{"compound": "hexagonal copper indium gallium oxide Cu2InGaO4", "space_group": "No. 187", "system": "+0.75% uniaxial strain along [0001]", "method": "BLYP+D3(BJ)", "E_strain [meV/atom]": 0.597, "applied uniaxial stress (σ > 0 for tension) [GPa]": 2.190}
{"compound": "rhombohedral hafnium zirconium titanium nitride HfZr2Ti2N5", "space_group": "No. 160", "system": "+1.5% biaxial strain in the (0001) plane, other dimensions held", "method": "LAK", "near-Fermi-level density of states (DOS, window half-width ≈ 0.2 eV) [states/eV per atom]": 0.379}